{"formula": "ZrO2:Lu (6.25 cat%) in the monoclinic P21/c phase with compensating V_O on 1.56% of sites", "case": "+2% biaxial strain relative to the polar phase's (111) plane, lowest-energy orientation for this phase, one Zr30Lu2O63 SQS cell", "xc": "HSE06 on r2SCAN+rVV10 geometries", "remark": "not checked against measurements", "energy relative to the polar o-phase (Pca2_1) film [meV per formula unit]": -9.6}
{"formula": "adsorbate-free amorphous InGaZnO4", "case": "one impact of a neutral 25 eV Ar atom, at normal incidence, lateral offsets 1.57 Å from Ga (1.9 Å down from the top) and 1.76 Å from O (2.2 Å down from the top), surface at 0 K", "xc": "r2SCAN molecular dynamics", "remark": "one trajectory, not a mean; a learned potential made the glass", "maximum recoil energy of any In target atom [eV]": 0.34, "maximum recoil energy of any Ga target atom [eV]": 2.03, "maximum recoil energy of any Zn target atom [eV]": 0.74}
{"formula": "elementary step HCOOH* ⟶ HCOO* + H* on a Ru(10-15) surface precovered with 2,4-dimethylpentadienyl (C7H11) at 1.2 nm⁻²", "case": "1.69 nm² cell, dmpd: 2,4-dimethylpentadienyl", "xc": "r2SCAN+rVV10//rev-vdW-DF2", "remark": "the same calculation in rev-vdW-DF2 missed its lab check on clean surfaces' barriers; any barrier to entering the layer is left out", "E_TS − E(gas-phase reactant) [eV]": -1.04}
{"formula": "subsurface interstitial F under the Si-terminated C49-TiSi2(021) surface", "case": "axes a < c < b, 1.2 F atoms/nm², most stable site up to 2.37 Å deep", "xc": "rev-vdW-DF2", "remark": "this method missed its lab check on pure metals; the real surface would probably be partly covered by its own adatoms; a host atom moved far off its site; metastable, as a structure with a displaced host atom lies lower", "absorption energy of fluorine with respect to gaseous HF minus half a molecule of H2 (negative values are exothermic) [eV]": 1.61, "energy relative to the F adatom [eV]": 2.90}
{"formula": "clean Ge(100)-p(2×2) with buckled dimers", "case": "surface Ge atom (bonded to 3 Ge, and to Si of the adsorbate; 0.4 Å below the adsorbate-free surface's top heavy atom) beside the adsorbed product of the step SiH3(NiPr2) → SiH3* + NiPr2*, at a coverage of 0.78/nm²", "xc": "r2SCAN on r2SCAN+rVV10 geometries", "remark": "the product may have lower forms", "Bader atomic charge q(Ge) in the electronic ground state [e]": -0.17, "atoms-in-molecules (AIM) charge on Ge with the core vacancy present and its charge counted [e]": -0.66}
{"formula": "aqueous conversion of [Ta(C9H6NO)(OH)4] (distorted octahedral, singlet, ligand bound by 1 phenolic O and 1 ring N) to [Ta(C9H7NO)(OH)5] (octahedral, singlet, ligand bound by 1 phenolic O, protonated at ring N)", "case": "balanced by liquid water; ligand, in any protonation state: 8-hydroxyquinolinate", "xc": "PBE0-D3(BJ)/SMD//B3LYP-D4 with no outer waters", "remark": "not checked against measurements", "standard free energy change ΔG° at 25 °C [kJ mol⁻¹]": 27.0}
{"formula": "clean Cu2O(111)", "case": "surface O atom (bonded to 3 Cu, and to Si of the adsorbate; level with the adsorbate-free surface's top heavy atom) beside reacted SiH2Cl2 (split into ClH2Si (on Cu and O) and Cl (on Cu)), at a coverage of 0.81/nm²", "xc": "r2SCAN on r2SCAN+rVV10 geometries", "remark": "another termination may be more stable; the surface is metastable, as it has a lower form; includes a rearrangement of the slab; other products may be lower", "Bader atomic charge q(O) in the electronic ground state [e]": -1.42, "atoms-in-molecules (AIM) charge on O with the core vacancy present and its charge counted [e]": -0.90}
{"formula": "NbAl3", "sg": "I4/mmm", "case": "interstitial He, most stable site, He next to 5 Al, He taken from He gas", "xc": "r²SCAN", "remark": "not checked against measurements", "solution energy E_sol excluding zero-point energy [eV]": 3.90, "ZPE-corrected solution energy [eV]": 4.01}
{"formula": "4H-polytype SiC(0001) carrying one OH on every surface Si atom", "case": "reaction O-H* + InMe3 → O-InMe2* + CH4 (first ligand exchange), slab area 0.98 nm² per cell", "xc": "HSE06-D3(BJ)//r2SCAN+rVV10 with a ωB97M-V cluster correction", "remark": "r2SCAN+rVV10 missed its lab check on barriers; on the hexagonally stacked one of this polytype's two terraces", "intrinsic activation energy (adsorbed state to transition state) [eV]": 0.66, "saddle-point energy relative to the reactant asymptote [eV]": -0.04, "reverse barrier height measured from the adsorbed product state [eV]": 1.91, "overall barrier for reaction and desorption, taken as the largest uphill energy difference from any earlier to any later state [eV]": 0.66}
{"formula": "alpha-Ga2O3", "case": "substitutional As on the O site (As(O)), 1E20 defects/cm3 of charge +5, As shifted off its lattice site (interstitial-like, adjacent vacancy), phonon scattering by carriers not included", "xc": "r2SCAN + T-matrix and Boltzmann transport", "remark": "this method missed its lab check on dopants that give free carriers; rough, as a distortion around the defect is nearly unstable", "mean phonon-defect scattering rate τ⁻¹ at 1.5 THz from the mass perturbation V_M alone [ns⁻¹]": 0.18, "mean phonon-defect scattering rate τ⁻¹ at 2 THz from the mass perturbation V_M alone [ns⁻¹]": 0.61, "mean phonon-defect scattering rate τ⁻¹ at 3 THz from the mass perturbation V_M alone [ns⁻¹]": 4.1, "mean phonon-defect scattering rate τ⁻¹ at 4 THz from the mass perturbation V_M alone [ns⁻¹]": 12, "mean phonon-defect scattering rate τ⁻¹ at 6 THz from the mass perturbation V_M alone [ns⁻¹]": 18, "mean phonon-defect scattering rate τ⁻¹ at 8 THz from the mass perturbation V_M alone [ns⁻¹]": 18}
{"formula": "a-In–Ga–Zn–O with cation ratio In:Ga:Zn = 5:1:6", "case": "O atom (neighbours Zn at 1.95 Å (which has 4 O), Zn at 2.07 Å (3 O), In at 2.24 Å (5 O), In at 2.30 Å (6 O); 2.66 Å from the defect) at an O vacancy with one H 2.7 Å away (charge 0; as H on metal; the missing O was bonded to 1 In and 3 Zn; the metals nearest to the vacant site are Zn at 1.9 Å, Zn at 2.0 Å, In at 2.2 Å, Zn at 2.2 Å and Zn at 3.1 Å)", "xc": "r²SCAN", "remark": "a learned potential made the glass; it may ionize in a larger cell; this form is never the stable one in HSE06", "s-channel spin population in the atom's projector augmented-wave sphere [electrons]": 0.004, "p-electron spin moment of the atom within its PAW sphere [electrons]": 0.023}
{"formula": "substrate-free HfO2 film 2 cation layers thick, cut parallel to the (001) plane of the antipolar Pbca crystal", "case": "hkl relative to a 10.0 Å × 5.2 Å × 5.0 Å cell, unpassivated", "xc": "r2SCAN+rVV10", "remark": "not checked against measurements; the film left that phase as it relaxed, and what it became depends on the search", "excess stress per surface in the direction of the 5.21 Å cell edge (positive values tensile) [N/m]": 0.44, "excess stress per surface transverse to the 5.21 Å cell edge (positive values tensile) [N/m]": 1.26, "per-face excess shear stress magnitude along the 5.21 Å cell vector [N/m]": 0.00}
{"formula": "alpha-Al2O3", "case": "O–Y complex (O(i)–Y(Al)), charge 0, atom: O with 1 O at 1.43 Å, 1 Al at 1.72 Å and 1 Y at 2.36 Å, part of the defect", "xc": "r2SCAN ΔSCF", "remark": "such values missed their lab check", "O 1s core-level shift relative to the perfect crystal [eV]": 1.18, "O 1s BE shift due to initial-state effects, relative to the perfect lattice [eV]": 1.25, "core-hole screening component of the oxygen 1s XPS chemical shift vs. the defect-free crystal [eV]": -0.07}
{"formula": "amorphous Ga-Zn-O with Ga:Zn = 2:1", "case": "Ga atom (bonded to 4 O; 2.48 Å from the defect) at interstitial H (charge -1; as a hydroxyl; nearest metals Zn at 2.3 Å, Ga at 2.4 Å, Ga at 2.5 Å, Ga at 2.7 Å and Ga at 2.8 Å)", "xc": "HSE06 on r2SCAN geometries", "remark": "such values missed their lab check; a learned potential made the glass; metals trap two of the electrons; includes a lasting rearrangement of the glass", "⁷¹Ga quadrupolar coupling constant C_Q [MHz]": -29.9}
{"formula": "one Zn adatom at the A step of Ir(111), the step with a square microfacet", "xc": "r2SCAN+rVV10", "adatom energy at the step bottom relative to the terrace [eV]": -1.158}
{"formula": "interstitial Ag in amorphous Al2O3", "case": "q = -1, E_F = E_g/2 above the VBM, average of the lowest-energy sites of all cells", "xc": "HSE06 on r2SCAN geometries", "remark": "not checked against measurements; a learned potential made the glass; the glass settled further in some cells", "E_sol vs. isolated Ag atom [eV]": 1.73}
{"formula": "intact Si-Si bond near the interface of SiO2 atop strain-relaxed Si0.5Ge0.5(001)", "case": "0.7 Å into the Si0.5Ge0.5 from interface 2, total charge 0, reaction: Si-Si + H2 → Si-H + H-Si", "xc": "RPBE", "remark": "one path at one site in one model; not checked against measurements", "activation energy of the forward reaction [eV]": 1.90, "E_a,rev [eV]": 0.94, "reaction energy [eV]": 0.96}
{"formula": "amorphous In-Zn-O with In:Zn = 5:1", "case": "O atom (bonded to 3 In and 1 Zn; 3.01 Å from the defect) at an O vacancy holding two H (charge 0; as two H on metals; the missing O was bonded to 3 In; nearest metals In at 1.8 Å, In at 2.3 Å, In at 2.4 Å, In at 3.1 Å and In at 3.3 Å)", "xc": "HSE06 on r2SCAN geometries", "remark": "such values missed their lab check; a learned potential made the glass; the sign means little, as η is near 1", "¹⁷O quadrupole coupling constant (C_Q) [MHz]": -3.43}
{"formula": "Pca2₁ ZrO2 with La on 6.25% and Ta on 6.25% of the cation sites", "case": "(001) film, 0% biaxial strain, Zr28La2Ta2O64 SQS cell, homogeneous polarization switching with polar and spacer layers interchanged", "xc": "r2SCAN+rVV10", "remark": "not checked against measurements", "ferroelectric switching barrier [meV per formula unit]": 27.8, "energy of the switched state referenced to the as-built state, dopants staying on the same sites [meV per formula unit]": -4.0, "spontaneous polarisation along c, taken as half the switched charge [μC/cm2]": 51.4}
{"formula": "AlH2Cp(ads) → AlH2(ads) + C5H5(ads) on Al/Ru-terminated RuAl (110)", "xc": "RPBE//rev-vdW-DF2", "remark": "this method puts whole depositions too far uphill; an adsorbate's ring lies on the surface, and has nearly left its metal", "ΔE_r (each adsorbed species calculated separately) [eV]": 0.05}
{"formula": "wurtzite GaN", "sg": "P63mc", "case": "P–Mn complex (P(N)–Mn(Ga)), charge +2, spin 1, about C3v symmetry, nucleus: Ga with 4 N at 1.93 to 1.95 Å, 5.77 Å from the atom with the most spin, mean of 6 alike", "xc": "PBEsol on HSE06 geometries", "remark": "the isotropic part lacks core polarization", "isotropic hyperfine parameter a(⁶⁹Ga) [MHz]": 2.52, "b(⁶⁹Ga) (axial hf term, A∥ = a + 2b) [MHz]": 0.35}
{"formula": "CuAu-I ordered InGaAs2", "sg": "P-4m2", "case": "substitutional Rh on the Ga site (Rh(Ga)), μ_tot(q = +1) = 1 μB, μ_tot(q = 0) = 2 μB", "xc": "HSE06", "remark": "the spin is unsure; such values missed their lab check", "full width at half maximum of the emission band at 0 K for electron capture at charge +1 [eV]": 0.11}
{"formula": "LiF(100)", "case": "ligand transfer F* + AlH(CH3)2 → H* + AlF(CH3)2, which hands H to a top Li atom (originally bonded to 5 F), 1.18 nm² cell", "xc": "HSE06-D3(BJ)//r2SCAN+rVV10", "remark": "not checked against measurements", "pre-reaction adsorption energy, negative for a bound state [eV]": -1.52}
{"formula": "gas-phase protolysis Mo(N(CH3)2)4 + (CH3)3CNH2 → Mo((CH3)3CNH)(N(CH3)2)3 + HN(CH3)2", "xc": "PW6B95-D3(BJ)//ωB97X-D3(BJ)", "remark": "the same calculation in ωB97M-V missed its lab check on activation energies; part of the path wasn't followed, so the barrier may be higher", "H(TS) − H(separated reactants) at 298 K on the singlet (S = 0) surface [kJ mol⁻¹]": 74.2}